Calculated properties

Q: What does PBEsol on HSE06 geometries give for Ti-site Y in anatase TiO2 (charge 0, spin 1/2, about C2v symmetry) (remark: a lower, rearranged state exists)?
A: The net spin on all the O atoms is 1.05 electrons, the net spin on all the Ti atoms is -0.05 electrons and the net spin on all the Y atoms is 0.00 electrons.

Task: estimate the hybrid DFT (HSE06) result for Cu on Mg's site in MgO in Fm-3m (charge +1, spin 1, about Oh symmetry, nucleus: Cu with 6 O at 2.03 Å, part of the defect and with the most spin) (remark: not checked against measurements).
Answer: quadrupole coupling eQVzz/h of ⁶³Cu 0.00 MHz

Task: estimate the transition-state theory on HSE06-D3(BJ)//r²SCAN+rVV10 result for the etch step (*CH2)(*O)2SiF + CH3F(g) → (*CH2)(*O)SiF2 + *OCH3 (CH3F breaking the Si-O back bond; CH2 in place of one of the site's O neighbours) on α-cristobalite SiO2 cut along the (101) plane and hydroxylated to 4.9 Q³ Si–OH groups per nm² (1.63 nm² cell) (remark: r2SCAN+rVV10 missed its lab check on barriers; a lower path may exist).
Answer: log10 of the rate of crossing the barrier in s⁻¹ (from the gas at 1 Torr, per free site, 25 °C) -53.3, log10 of the rate of crossing the barrier in s⁻¹ (from the gas at 1 Torr, per free site, 250 °C) -29.9, log10 of the rate of crossing the barrier in s⁻¹ (from the gas at 1 Torr, per free site, 600 °C) -17.1, log10 of the rate constant of crossing the barrier in s⁻¹ (from the adsorbed state, 25 °C) -49.2, log10 of the rate constant of crossing the barrier in s⁻¹ (from the adsorbed state, 250 °C) -23.4 and log10 of the rate constant of crossing the barrier in s⁻¹ (from the adsorbed state, 600 °C) -9.6

Task: estimate the DD-PBE0 on HSE06 geometries result for N-site P neighboring Ga-site Fe in GaN (charge +1, spin 2, about C3v symmetry, nucleus: N with 1 Fe at 1.91 Å and 3 Ga at 1.96 to 1.98 Å, 1.91 Å from the atom with the most spin, mean of 3 alike) (remark: may be spin-contaminated).
Answer: isotropic ¹⁴N hyperfine coupling a 3.85 MHz, axial ¹⁴N hyperfine coupling b (A∥ = a + 2b) 0.85 MHz, quadrupole coupling eQVzz/h of ¹⁴N 0.64 MHz and net spin on the atom (in its Voronoi cell) 0.141 electrons

Q: What does PBE0-D3(BJ)//ωB97X-D3(BJ) give for the product complex of the gas-phase ligand exchange Sb(N(CH3)2)3 + AlH3 → SbH(N(CH3)2)2 + AlH2(N(CH3)2) (singlet) (remark: not checked against measurements)?
A: The enthalpy at 298 K relative to the separated reactants is -227.1 kJ/mol.

Q: What does r²SCAN ΔSCF on r²SCAN+rVV10 geometries give for a surface As atom (bonded to 3 Ga, and to Al of the adsorbate; 0.2 Å below the adsorbate-free surface's top heavy atom) beside intact adsorbed AlMe3 on GaAs(110) (clean surface) (coverage 0.74 per nm²) (remark: its lab check passed, but had no case like this)?
A: The core-level As 3d5/2 binding-energy shift (relative to the substrate's own line) is 0.23 eV, the initial-state part of the As 3d5/2 shift (relative to the substrate's own line) is 0.05 eV and the final-state (screening) part of the As 3d5/2 shift (relative to the substrate's own line) is 0.18 eV.

Task: estimate the PBEsol on HSE06 geometries result for Al on Zr's site next to interstitial F in monoclinic ZrO2 in P21/c (charge -1, spin 1/2, about C1 symmetry, nucleus: F with 3 Zr at 2.15 to 2.64 Å and 3 O at 2.40 to 2.44 Å, part of the defect, 2.4 Å from the atom with the most spin) (remark: this charge is never the stable one; in a test radical the isotropic part was over 25% off the all-electron value).
Answer: isotropic ¹⁹F hyperfine coupling a -5.16 MHz and axial ¹⁹F hyperfine coupling b (A∥ = a + 2b) -3.60 MHz

Task: estimate the r²SCAN on HSE06 geometries result for Hf-site Sr neighboring Zr-site La in ordered Hf0.5Zr0.5O2 in #7 (polar orthorhombic phase, Hf and Zr in alternate (001) planes, charge 0, spin 1/2, about C1 symmetry, nucleus: Zr with 7 O at 2.11 to 2.19 Å, 2.14 Å from the atom with the most spin) (remark: the defect's images may have set the spin's place; the isotropic part is numerically unsure by about 3 MHz; the isotropic part lacks core polarization; in a test radical the isotropic part was over 25% off the all-electron value).
Answer: isotropic ⁹¹Zr hyperfine coupling a 8.60 MHz

Q: What does HISS give for missing O atom near the interface of amorphous HfO2 with amorphous Al2O3 (5.0 Å into the amorphous Al2O3 from interface 1) (remark: one site in one model; shallow levels aren't counted; includes a wider rearrangement of the stack; a lower state of another sort isn't counted; a lower structure may be missing)?
A: The stable charge with the Fermi level at the VBM of amorphous HfO2 is 2 e and the stable charge with the Fermi level at the CBM of amorphous HfO2 is 0.00 e.

Task: estimate the r²SCAN+rVV10 result for a near-interface Ga dangling bond with three As back-bonds at HfO2/GaAs(110) (1.0 Å into the GaAs from interface 1, the upper (110) face of GaAs against HfO2, total charge 0, reaction: Ga• + H2O → Ga-OH + H) (remark: one path at one site in one model; the released atom ends up bonded, not free; may include a change elsewhere in the stack; not checked against measurements).
Answer: reverse barrier 1.14 eV

Task: estimate the r²SCAN ΔSCF result for interstitial Pt in 4H-SiC in P63mc (4H polytype, charge 0, atom: C with 4 Si at 1.78 to 2.12 Å and 1 Pt at 2.02 Å, 2.0 Å from the defect) (remark: such values missed their lab check).
Answer: core-level C 1s binding-energy shift (relative to the same site in the perfect crystal) 0.41 eV, core-level C 1s binding-energy shift (relative to the mean over C's sites in the perfect crystal) 0.39 eV, initial-state part of the C 1s shift (relative to the same site in the perfect crystal) 0.75 eV and final-state (screening) part of the C 1s shift (relative to the same site in the perfect crystal) -0.34 eV

Q: What does LAK ΔSCF on r²SCAN geometries give for an O atom (of a hydroxyl; neighbours Ga at 2.01 Å (which has 4 O), Ga at 2.01 Å (3 O); H at 0.970 Å; 0.97 Å from the defect) at interstitial H (charge -1; as a hydroxyl; nearest metals Ga at 2.4 Å, Ga at 2.5 Å, Ga at 2.6 Å, Ga at 3.1 Å and Ga at 3.2 Å) in amorphous oxide of Ga and Zn in the atomic ratio 5:1 (remark: a learned potential made the glass; metals trap two of the electrons; includes a lasting rearrangement of the glass; without the cell's charged background, about 0.2 eV higher per unit of positive charge)?
A: The core-level O 1s binding-energy shift (relative to its element's mean in the defect-free film) is 1.51 eV.